First-principles data

Q: What does PBEsol give for tetragonal ordered Mg$_{3}$Ga$_{0.5}$Al$_{0.5}$ (space group No. 123)?
A: The formation energy is 0.0 eV per atom.

Task: estimate the PBEsol result for cubic Co$_{3}$CrS$_{4}$ (space group No. 215) (remark: doubtful: the average over energy may be far from the value at the Fermi level itself, and can even change the other way).
Answer: density of states within about 0.2 eV of the Fermi level 0.864 states/eV per atom

Task: estimate the RPA@PBEsol result for monoclinic AlCoPt (space group No. 12) (remark: doubtful: it includes the strain energy of another functional's geometry).
Answer: formation energy -0.6 eV per atom

Q: What does WC give for CaLaAgSSe2 (space group Cmcm)?
A: The volume is 24 Å³ per atom.

Q: What does r2SCAN give for tetragonal CdMoHf$_{2}$ (space group No. 123)?
A: The bulk modulus is 124 GPa.

Task: estimate the SevenNet-l3i5 (machine-learned potential) result for rhombohedral ReSrF$_{6}$ (space group No. 148).
Answer: shear modulus (Hill average) 8.43 GPa, Young's modulus (Hill average) 21.12 GPa, elastic constant C11 25.67 GPa, elastic constant C12 1.87 GPa, elastic constant C13 12.02 GPa and elastic constant C33 29.64 GPa

Task: estimate the PET-OMat-S (machine-learned potential) result for rhombohedral GaAlSc$_{5}$N$_{7}$ (space group No. 160).
Answer: elastic constant C44 117.4 GPa, Poisson's ratio (Hill average) 0.228, longitudinal speed of sound in a polycrystal 8.972 km/s, transverse speed of sound in a polycrystal 5.325 km/s and elastic Debye temperature 793.1 K

Q: What does LDA give for monoclinic Sc$_{2}$Ca$_{2}$O$_{5}$ (space group No. 12)?
A: The calculated band gap is 3.2 eV.

Task: estimate the r2SCAN result for monoclinic VTa$_{4}$CrB$_{6}$ (space group No. 10).
Answer: density of states within about 0.4 eV of the Fermi level 0.281 states/eV per atom, shear modulus (Hill average) 164.9 GPa, Young's modulus (Hill average) 407.7 GPa, Poisson's ratio (Hill average) 0.236, longitudinal speed of sound in a polycrystal 6.562 km/s and transverse speed of sound in a polycrystal 3.858 km/s

Task: estimate the LDA result for Mg3CdHgSeTe4 (space group Cm).
Answer: volume 32 Å³ per atom

Task: estimate the SG4 result for Zr$_{2}$GeC MAX phase.
Answer: volume 16 Å³ per atom

Q: What does PET-MAD-S 1.6+D3(BJ) (machine-learned potential) give for monoclinic Bi$_{2}$Sc$_{2}$Sb$_{2}$Te$_{9}$ (space group No. 8)?
A: The shear modulus (Hill average) is 16.96 GPa, the Young's modulus (Hill average) is 42.17 GPa and the Poisson's ratio (Hill average) is 0.243.

Q: What does LDA+U give for monoclinic FeCrNa$_{6}$Si$_{2}$C$_{2}$O$_{14}$ (space group No. 6) (+2.25% shear strain between [010] and [100]) (remark: not the ground state)?
A: The largest spin moment on one atom is 4.212 μB.

Q: What does PBEsol give for rhombohedral Al$_{2}$Co$_{4}$VCr (space group No. 166)?
A: The density of states within about 0.2 eV of the Fermi level is 0.587 states/eV per atom, the spin polarisation near the Fermi level is 96.78 % and the largest spin moment on one atom is 1.858 μB.

Task: estimate the r2SCAN+D3(BJ) result for monoclinic C$_{4}$H$_{21}$NO$_{6}$ (space group No. 11) (at 2 GPa).
Answer: calculated band gap 5.3 eV

Q: What does LDA (VWN) give for Ca2Co3Cd (space group R-3m) (spins parallel)?
A: The calculated band gap is 0.0 eV.